[DFT (LDA)] BaRh2GaAs in I4mm, no. 107, (100)-plane biaxial strain: +1%: density of states within about 0.2 eV of the Fermi level = 0.307 states/eV per atom, energy relative to the unstrained cell = 1.357 meV/atom, mean in-plane stress, positive in tension = 1.220 GPa